{"compound": "4H-SiC", "system": "Mo_Si, 4H polytype, charge -1, spin 3/2, on the quasi-cubic site of Si, about Cs symmetry, nucleus: Si with 4 C at 1.85 to 1.91 Å, 3.16 Å from the atom with the most spin, mean of 2 alike", "method": "DD-PBE0 on HSE06 geometries", "net spin on the atom (in its Voronoi cell) [electrons]": 0.035}
{"compound": "monoclinic HfO2", "system": "Si_Hf-W_Hf associate, charge +1, spin 1/2, about C1 symmetry, nucleus: Si with 4 O at 1.64 to 1.71 Å, part of the defect, 3.82 Å from the atom with the most spin", "method": "DD-PBE0 on HSE06 geometries", "net spin on the atom (in its Voronoi cell) [electrons]": 0.000}
{"compound": "monoclinic ZrO2", "space_group": "P21/c", "system": "Cl on O's site next to Nb on Zr's site, charge -1, spin 1/2, on the O site with 3 Zr at a mean 2.09 Å, about C1 symmetry, nucleus: Nb with 6 O at 2.12 to 2.34 Å and 1 Cl at 2.39 Å, part of the defect and with the most spin", "method": "PBEsol on HSE06 geometries", "net spin on the atom (in its Voronoi cell) [electrons]": 0.681}